DFT results

| compound | symmetry | system | experiment | method | remark | electron work function [eV] |
|---|---|---|---|---|---|---|
| K2NiF4-type Ba₂RuO₄ | - | (001) surface plane, 6.7 Å thick film | - | PBEsol | - | 2.05 |
| Ag₂In₃ | - | (0001) film, thickness of about 12 Å, with substitution of the outermost In by Al | - | LDA | - | 4.51 |
| WC-type niobium mononitride | - | (112̄0) surface plane, 5.9 Å thick film | NbN (phase not stated): work function = 3.92 eV | vdW-DF | - | 3.69 |
| TaNbRu₂ | No. 123 | (110) surface plane, 8.7 Å thick film | - | PBE | - | 4.63 |
| B₂CTe | No. 160 | sheet, layer count 1 | - | r2SCAN+rVV10+SOC | doubtful | 3.89 |
| yttrium nickel borocarbide | No. 139 | (100) surface plane, 7.1 Å thick film | - | PBE | - | 4.09 |
| Ti₂CN | No. 123 | (110) surface plane, 10.6 Å thick film | - | LDA | - | 3.81 |
| TiPtSi₂ | No. 26 | (010) surface plane, 4.7 Å thick film | - | LDA | - | 4.99 |
| NbPSe | No. 71 | (001) surface plane, 18.6 Å thick film | - | PBE | - | 5.08 |
| antimony tritelluride | No. 71 | (100) surface plane, 8.6 Å thick film | Sb2Te3 (R-3m): work function = 4.45 eV | PBEsol | doubtful: the cells may differ in a second way, such as a distortion that only some of them made, so their differences needn't come from the stated change | 4.44 |
| Mn₂VSbTe₅ | No. 156 | sheet, layer count 1 | - | LDA | doubtful | 5.13 |
| Ti₃CN₂ | No. 71 | (001) surface plane, 18.0 Å thick film | - | PBE | - | 2.91 |